DFT results

Calculations on Zr substituting for C (Zr_C) in zincblende SiC with r2SCAN with HSE06 band edges (remark: less sure for a partly filled d or f shell) yield a trap level Et − Ev (+2/+1) of 1.44 eV, a trap depth Ec − Et (+2/+1) of 0.79 eV, a trap level Et − Ev (+1/0) of 1.70 eV and a donor ionization energy (+1/0) of 0.53 eV.
With HSE06 ΔSCF on r2SCAN geometries, we obtain for Y substituting for Ti (Y_Ti) in rutile TiO2 (charge -1, atom: Ti with 6 O at 1.89 to 2.00 Å, 3.0 Å from the defect) (remark: such values missed their lab check, which had only other elements) a Ti 2p XPS chemical shift relative to the defect-free host of -0.29 eV.
With PBEsol on r2SCAN geometries, we obtain for the model's 7 Zr atoms bonded to six O in the orthorhombic Hf0.5Zr0.5O2 in a stack of orthorhombic Hf0.5Zr0.5O2 film between (001)-oriented tungsten electrodes (remark: atoms' shifts narrowly missed their lab check; one small model of the interface; the shift's zero is unsure by a few tenths of an eV) a mean initial-state Zr 3d binding-energy shift (relative to the mean line 3 to 5.5 Å from the metal in the orthorhombic Hf0.5Zr0.5O2) of -0.25 eV, a lowest initial-state Zr 3d binding-energy shift (relative to the mean line 3 to 5.5 Å from the metal in the orthorhombic Hf0.5Zr0.5O2) of -0.48 eV and a highest initial-state Zr 3d binding-energy shift (relative to the mean line 3 to 5.5 Å from the metal in the orthorhombic Hf0.5Zr0.5O2) of -0.08 eV.
With r2SCAN-D4//ωB97X-D3(BJ), we obtain for H⁻ production by DEA to gas-phase CrO2H2 with CrO2H as the neutral fragment (remark: not checked against measurements; the double hybrid and the other functionals disagree) a thermochemical threshold Eth(0 K) of 1.66 eV.